Formula & System & Functional & Remark & Result \\
\hline
aqueous cleavage of the Ti-N bond of Ti(OH)3-NHTi(OH)3 (a cluster model of the oxidised surface of a nitride of Ti) by oxalic acid & explicit solvation by 3 further H2O, 1 mol dm⁻³ etchant, mechanism in which the metal first coordinates the new ligand & r2SCAN-D4/SMD//B3LYP-D4 & this method missed its lab check; rough, as its top isn't a saddle; the metal has fewer neighbors than in many solids, so may react far more easily than its film; the metal may hold too few waters; ωB97M-V's barriers on metals are below measured ones; forms with a further bridge, which can be much lower, were left out & effective activation Gibbs energy at 25 °C (maximum rise above the lowest preceding minimum, reactants included) 64.5 kJ/mol; log10 of the Eyring rate constant per bond (s⁻¹) at 25 °C and 1 M etchant 1.5 \\
aqueous cleavage of the Si-C bond of Si(OH)3-C≡CH (a cluster model of a low-k film, as made or after a plasma) by acid hydrolysis with H3O⁺ & 3 additional explicit H₂O, etchant at 1 mol L⁻¹, associative reaction path & LC-ωPBE-D3(BJ)/SMD//B3LYP-D4 & this method missed its lab check; probably too high, as the hydronium must stay beside the bond & effective activation Gibbs energy at 25 °C (maximum rise above the lowest preceding minimum, reactants included) 155.7 kJ/mol; log10 of the Eyring rate constant per bond (s⁻¹) at 25 °C and 1 M etchant -14.5 \\
ethylenediamine-assisted hydrolysis of the Si–O bond in SiF$_3$-OSi(OH)$_3$ (SiO$_2$ cluster model) in aqueous solution & microsolvated by 3 extra waters, 1 mol/L etchant, associative route, not the most favorable path found & ωB97M-V/C-PCM//B3LYP-D4 & this method missed its lab check & effective activation Gibbs energy at 25 °C (maximum rise above the lowest preceding minimum, reactants included) 41.7 kJ/mol \\
Si–Br bond-breaking reaction in water between HF and the SiH(SiH$_3$)$_2$–Br cluster model of halogen-etched Si & 3 extra explicit H2O, [etchant] = 1 M, direct route, no adduct & ωB97M-V/SMD//B3LYP-D4 & this method missed its lab check; rough, as its top isn't a saddle & effective activation Gibbs energy at 25 °C (maximum rise above the lowest preceding minimum, reactants included) 29.6 kJ/mol; log10 of the Eyring rate constant per bond (s⁻¹) at 25 °C and 1 M etchant 7.6 \\
aqueous cleavage of the Si-O bond of Si(CH2SiH3)(OH)2-OSiH3 (a cluster model of a low-k film or a silane's monolayer) by HF with H3O⁺ & associative mechanism, 3 additional explicit waters, preformed etchant complex at 1 mol/L & ωB97M-V/SMD//B3LYP-D4 & this method missed its lab check & effective activation Gibbs energy at 25 °C (maximum rise above the lowest preceding minimum, reactants included) 68.6 kJ/mol; log10(k$_{Eyring}$/s⁻¹) per bond at 25 °C with 1 mol/L pre-associated etchant 0.8 \\
H$_3$PO$_4$-mediated Ti–O bond scission in the TiO$_2$ model cluster TiF$_3$-OTi(OH)$_3$ in water & explicit solvation by 3 further H2O, 1 mol dm⁻³ etchant, mechanism in which the metal first coordinates the new ligand & PBE0-D3(BJ)/SMD//B3LYP-D4 & this method missed its lab check; the metal has fewer neighbors than in many solids, so may react far more easily than its film; the metal may hold too few waters; ωB97M-V's barriers on metals are below measured ones; forms with a further bridge, which can be much lower, were left out & effective activation Gibbs energy at 25 °C (maximum rise above the lowest preceding minimum, reactants included) 45.1 kJ/mol; log10 of the Eyring rate constant per bond (s⁻¹) at 25 °C and 1 M etchant 4.9 \\
the aqueous cleavage of the Ta-N bond of TaO(OH)2-NHTaO(OH)2 (a cluster model of the oxidised surface of a nitride of Ta) by F⁻ & 3 further explicit waters, etchant at 1 mol/L, a path on which the metal first binds the new group & ωB97M-V/SMD//B3LYP-D4 & this method missed its lab check; the metal has fewer neighbors than in many solids, so may react far more easily than its film; the metal may hold too few waters; ωB97M-V's barriers on metals are below measured ones; forms with a further bridge, which can be much lower, were left out & effective activation Gibbs energy at 25 °C (maximum rise above the lowest preceding minimum, reactants included) 49.6 kJ/mol; log10 of the Eyring rate constant per bond (s⁻¹) at 25 °C and 1 M etchant 4.1 \\
rupture of the Si–N linkage of Si(NHSiH$_3$)$_2$(OH)–NHSiH$_3$ (a molecular model of silicon nitride) by H$_3$PO$_4$ and H$_3$O⁺ acting together in water & associative mechanism, 3 additional explicit waters, preformed etchant complex at 1 mol/L & ωB97M-V/C-PCM//B3LYP-D4 & this method missed its lab check; ωB97M-V's Si-N barriers are far below those from measured etch rates & effective activation Gibbs energy at 25 °C (maximum rise above the lowest preceding minimum, reactants included) 47.3 kJ/mol; log10(k$_{Eyring}$/s⁻¹) per bond at 25 °C with 1 mol/L pre-associated etchant 4.5 \\
Si–N bond-breaking reaction between HF$_2$⁻ and Si(OH)$_2$-NH in the Si3N4 model ring Si(OH)$_2$NH(SiH$_2$NH)$_2$ under aqueous conditions & microsolvated by 3 extra waters, 1 mol/L etchant, associative route, not the most favorable path found & ωB97M-V/SMD//B3LYP-D4 & this method missed its lab check; ωB97M-V's Si-N barriers are far below those from measured etch rates & effective activation Gibbs energy at 25 °C (maximum rise above the lowest preceding minimum, reactants included) 59.8 kJ/mol \\
Si–N bond cleavage in the silicon nitride cluster model Si(OH)$_3$-N(SiH$_3$)$_2$ by two HF molecules in aqueous solution & with 3 extra waters treated explicitly, 1 mol L⁻¹ preassembled etchant, via an associative path other than the lowest path identified & LC-ωPBE-D3(BJ)/SMD//B3LYP-D4 & this method missed its lab check; ωB97M-V's Si-N barriers are far below those from measured etch rates & effective activation Gibbs energy at 25 °C (maximum rise above the lowest preceding minimum, reactants included) 72.1 kJ/mol \\
the aqueous cleavage of the Si-Si bond of Si(OH)-Si across the dimer of a nine-atom cage cut from Si(100) and capped with H (a cluster model of silicon) by HF & 3 further explicit waters, etchant at 1 mol/L, associative path & r2SCAN-D4/SMD//B3LYP-D4 & this method missed its lab check & effective activation Gibbs energy at 25 °C (maximum rise above the lowest preceding minimum, reactants included) 59.0 kJ/mol; log10 of the Eyring rate constant per bond (s⁻¹) at 25 °C and 1 M etchant 2.5 \\
aqueous cleavage of the Sn-O bond of Sn(OH)3-OSn(OH)2CH3 (a cluster model of a tin-oxo resist) by OH⁻ & extra explicit H2O: 3, etchant: 1 mol/L, reaction type: hydrolysis & PBE0-D3(BJ)/SMD//B3LYP-D4 & this method missed its lab check; the metal has fewer neighbors than in many solids, so may react far more easily than its film; the metal may hold too few waters; ωB97M-V's barriers on metals are below measured ones; forms with a further bridge, which can be much lower, were left out & effective activation Gibbs energy at 25 °C (maximum rise above the lowest preceding minimum, reactants included) 22.5 kJ/mol; log10 of the Eyring rate constant per bond (s⁻¹) at 25 °C and 1 M etchant 8.9 \\
Ti-N bond-breaking reaction in wet etching of an oxidized titanium nitride surface (modeled as the cluster Ti(OH)$_3$-NHTi(OH)$_3$) by aqueous HF & explicit solvation by 3 further H2O, 1 mol dm⁻³ etchant, mechanism in which the metal first coordinates the new ligand & LC-ωPBE-D3(BJ)/SMD//B3LYP-D4 & this method missed its lab check; the metal has fewer neighbors than in many solids, so may react far more easily than its film; the metal may hold too few waters; ωB97M-V's barriers on metals are below measured ones; forms with a further bridge, which can be much lower, were left out & effective activation Gibbs energy at 25 °C (maximum rise above the lowest preceding minimum, reactants included) 24.5 kJ/mol; log10 of the Eyring rate constant per bond (s⁻¹) at 25 °C and 1 M etchant 8.5 \\
the aqueous cleavage of the Si-Si bond of SiF3-Si(SiH3)3 (a cluster model of silicon) by OH⁻ & 3 further explicit waters, etchant at 1 mol/L, associative path & ωB97M-V/C-PCM//B3LYP-D4 & this method missed its lab check & effective activation Gibbs energy at 25 °C (maximum rise above the lowest preceding minimum, reactants included) 45.5 kJ/mol; log10 of the Eyring rate constant per bond (s⁻¹) at 25 °C and 1 M etchant 4.8 \\
splitting of Si(CH$_3$)(OH)$_2$–OSiH$_3$ (a cluster mimicking low-k organosilica) at the Si–O bond by H$_3$PO$_4$ under aqueous conditions & 3 additional explicit H₂O, etchant at 1 mol L⁻¹, associative reaction path & ωB97M-V/SMD//B3LYP-D4 & this method missed its lab check & effective activation Gibbs energy at 25 °C (maximum rise above the lowest preceding minimum, reactants included) 85.2 kJ/mol; log10 of the Eyring rate constant per bond (s⁻¹) at 25 °C and 1 M etchant -2.1; log10 of the dilute-limit bimolecular TST rate constant per bond in M⁻¹ s⁻¹ at 25 °C -2.1 \\
aqueous Si–Ge oxidation reaction between H$_2$O$_2$ and the Si(GeH$_3$)$_3$–GeH$_3$ molecular cluster model of SiGe & 3 more waters included explicitly, 1 mol dm⁻³ etchant, oxidation proceeds stepwise & ωB97M-V/SMD//B3LYP-D4 & this method missed its lab check; ωB97M-V's barriers for Ge and SiGe are far above those from measured etch rates & effective activation Gibbs energy at 25 °C (maximum rise above the lowest preceding minimum, reactants included) 135.3 kJ/mol; log10 of the Eyring rate constant per bond (s⁻¹) at 25 °C and 1 M etchant -10.9; log10 of the dilute-limit bimolecular TST rate constant per bond in M⁻¹ s⁻¹ at 25 °C -10.9 \\
H$_3$PO$_4$-mediated Zr–O bond scission in the ZrO$_2$ model cluster ZrF$_3$-OZr(OH)$_3$ in water & explicit solvation by 3 further H2O, 1 mol dm⁻³ etchant, mechanism in which the metal first coordinates the new ligand & r2SCAN-D4/SMD//B3LYP-D4 & this method missed its lab check; the metal has fewer neighbors than in many solids, so may react far more easily than its film; the metal may hold too few waters; ωB97M-V's barriers on metals are below measured ones; forms with a further bridge, which can be much lower, were left out & effective activation Gibbs energy at 25 °C (maximum rise above the lowest preceding minimum, reactants included) 58.5 kJ/mol; log10 of the Eyring rate constant per bond (s⁻¹) at 25 °C and 1 M etchant 2.5 \\
Si–Si bond cleavage in SiH(SiH$_3$)(OH)-SiH$_3$ (a cluster model of silicon) via acid hydrolysis with aqueous H$_3$O⁺ & 3 additional explicit H₂O, etchant at 1 mol L⁻¹, alternative pathway (direct, no adduct) rather than the lowest found & r2SCAN-D4/SMD//B3LYP-D4 & this method missed its lab check; probably too high, as the hydronium must stay beside the bond & effective activation Gibbs energy at 25 °C (maximum rise above the lowest preceding minimum, reactants included) 153.3 kJ/mol \\
HF-mediated Ge–O cleavage of GeF$_3$-OSiH$_3$ in water (cluster model for the oxide of SiGe) & microsolvated by 3 extra waters, 1 mol/L etchant, associative route, not the most favorable path found & LC-ωPBE-D3(BJ)/SMD//B3LYP-D4 & this method missed its lab check; rough, as a constrained structure stands in for a saddle & effective activation Gibbs energy at 25 °C (maximum rise above the lowest preceding minimum, reactants included) 41.5 kJ/mol \\
H$_3$PO$_4$-assisted hydrolysis of the Si–N bond in SiH$_2$(NH$_2$)-NHSiH$_3$ (a cluster model of H-rich nitride or polysilazane) in aqueous solution & microsolvated by 3 extra waters, 1 mol/L etchant, associative route, not the most favorable path found & ωB97M-V/SMD//B3LYP-D4 & this method missed its lab check; rough, as a constrained structure stands in for a saddle; ωB97M-V's Si-N barriers are far below those from measured etch rates & effective activation Gibbs energy at 25 °C (maximum rise above the lowest preceding minimum, reactants included) 29.5 kJ/mol \\
the aqueous cleavage of the Mo-O bond of MoO2(OH)-OMoO2OH (a cluster model of MoO3) by HCl & 3 further explicit waters, etchant at 1 mol/L, its parts already together, a path on which the metal first binds the new group & ωB97M-V/SMD//B3LYP-D4 & this method missed its lab check; the metal has fewer neighbors than in many solids, so may react far more easily than its film; the metal may hold too few waters; ωB97M-V's barriers on metals are below measured ones; forms with a further bridge, which can be much lower, were left out & effective activation Gibbs energy at 25 °C (maximum rise above the lowest preceding minimum, reactants included) 88.7 kJ/mol; log10(k$_{Eyring}$/s⁻¹) per bond at 25 °C with 1 mol/L pre-associated etchant -2.8 \\
reaction in which Cl$_2$ oxidizes the Si-Si bond of the silicon model cluster Si(SiH$_3$)$_2$(OH)-SiH$_3$ in water & 3 additional explicit water molecules, 1 M etchant, single-step oxidation & LC-ωPBE-D3(BJ)/SMD//B3LYP-D4 & this method missed its lab check & effective activation Gibbs energy at 25 °C (maximum rise above the lowest preceding minimum, reactants included) 84.3 kJ/mol; log10 of the Eyring rate constant per bond (s⁻¹) at 25 °C and 1 M etchant -2.0 \\
H$_3$PO$_4$-facilitated reaction of water with SiH$_2$(SiH$_3$)-SiH$_3$ (a silicon cluster model) that breaks the Si–Si bond in aqueous solution & 3 extra explicit H2O, [etchant] = 1 M, direct route, no adduct & ωB97M-V/SMD//B3LYP-D4 & this method missed its lab check & effective activation Gibbs energy at 25 °C (maximum rise above the lowest preceding minimum, reactants included) 143.0 kJ/mol; log10 of the Eyring rate constant per bond (s⁻¹) at 25 °C and 1 M etchant -12.3; log10 of the dilute-limit bimolecular TST rate constant per bond in M⁻¹ s⁻¹ at 25 °C -12.3 \\
splitting of the germanium model compound GeH$_2$(GeH$_3$)-GeH$_3$ at the Ge-Ge bond by the OH⁻ anion in water & 3 extra explicit H2O, [etchant] = 1 M, direct route, no adduct & r2SCAN-D4/SMD//B3LYP-D4 & this method missed its lab check; ωB97M-V's barriers for Ge and SiGe are far above those from measured etch rates & effective activation Gibbs energy at 25 °C (maximum rise above the lowest preceding minimum, reactants included) 94.8 kJ/mol; log10 of the Eyring rate constant per bond (s⁻¹) at 25 °C and 1 M etchant -3.8 \\